glassy 94.2HfO2-5.8Ta2O5 (mol%); r2SCAN+rVV10 (remark: a learned potential made the glass); harmonic vibrational heat capacity per unit mass at 100 K: 0.116 J/g·K; harmonic vibrational heat capacity per unit mass at 150 K: 0.171 J/g·K; harmonic vibrational heat capacity per unit mass at 200 K: 0.215 J/g·K; harmonic vibrational heat capacity per unit mass at 250 K: 0.247 J/g·K; harmonic vibrational heat capacity per unit mass at 300 K: 0.272 J/g·K; harmonic vibrational heat capacity per unit mass at 400 K: 0.303 J/g·K